NbSe2IBr [P-1, triclinic], atomically thin sheet, number of layers: 1
functional: r2SCAN+D3(BJ)
E_vac − E_CBM: 4.09 eV

Cd3ZnSTe3 [R3m], (11-20) surface, 8.8 Å film
functional: DFT-LDA
E_vac − E_CBM: 4.12 eV

PtSe2Br2 [C2/m, monoclinic], atomically thin sheet, layer count 3
functional: r2SCAN+D3(BJ)
E_vac − E_CBM: 5.35 eV

MgPSe3, S substituting for Se in a sheet, 1 in 24
functional: SCAN+rVV10
E_vac − E_CBM: 3.72 eV

Mg2AgInS4(010) [Cm, monoclinic], 4.1 Å thick film
functional: r²SCAN
E_vac − E_CBM: 3.67 eV

silicon ditelluride, neutral Te vacancy (site 2 of 2) in a sheet, calculated in a cell of 24 atoms
functional: HSE
E_vac − E_CBM: 3.45 eV

avogadrite (KBF4) [Pnma], (001) surface, 10.5 Å film
functional: r2SCAN+rVV10
E_vac − E_CBM: 0.57 eV

TlCdInBr6, (11-20) film, about 10 Å thick, with I for the outermost Br
functional: EV93
E_vac − E_CBM: 3.50 eV

Sn4GeTe5 [I4], (100) surface, 4.9 Å film
functional: HSE12
E_vac − E_CBM: 3.56 eV

K2NaSbO4(100) [I-4, tetragonal], 12.2 Å thick film
functional: HSE
E_vac − E_CBM: 2.91 eV

RuSeTe [P213], (001) surface, 6.2 Å film
functional: HSE
E_vac − E_CBM: 3.81 eV

YTlGeBr6, (11-20) film, about 14 Å thick (on the ordered crystal's own axes)
functional: HSE
E_vac − E_CBM: 2.84 eV

Zn2SnGeAs4 [I-4], (100) surface, 5.7 Å film
functional: r²SCAN
E_vac − E_CBM: 4.87 eV

Pb5CdSe6(010) [C2/m, monoclinic], 19.1 Å thick film
functional: GGA-PBEsol
E_vac − E_CBM: 4.08 eV

cesium hexafluorotitanate(IV) [Fm-3m, cubic], (110) facet, 9.5 Å thick film
functional: GGA-PBEsol
E_vac − E_CBM: 3.40 eV

Zn2ZrF8(100) [C2/m, monoclinic], 9.4 Å thick film
functional: vdW-DF3-opt2
E_vac − E_CBM: 3.84 eV

Ga5NPAs3(100) [Imm2, orthorhombic], 7.6 Å thick film
functional: HSE
E_vac − E_CBM: 4.32 eV

SnO [P212121], (010) surface, 5.4 Å film
functional: HSE
E_vac − E_CBM: 2.84 eV
lab value: SnO (P4/nmm): electron affinity 3.8 eV (printed film about 4 nm thick, UPS)

Ga4N3As(010) [Cm, monoclinic], 5.0 Å thick film
functional: DFT-LDA
E_vac − E_CBM: 4.71 eV

SrSbAsO6(11-20) [P312, trigonal], 10.2 Å thick film
functional: HSE
E_vac − E_CBM: 4.03 eV

ScBi2S4Cl(010) [C2/m, monoclinic], 5.9 Å thick film
functional: HISS
E_vac − E_CBM: 4.45 eV

WSSe [Pmma, orthorhombic], atomically thin sheet, number of layers: 1
functional: HSE12s
E_vac − E_CBM: 3.71 eV

CaH2PbO2Br2(010) [Cm, monoclinic], 7.8 Å thick film
functional: HSE
E_vac − E_CBM: 2.15 eV

magnesium ditelluride(010) [Pnnm, orthorhombic], 7.0 Å thick film
functional: HSE
E_vac − E_CBM: 3.78 eV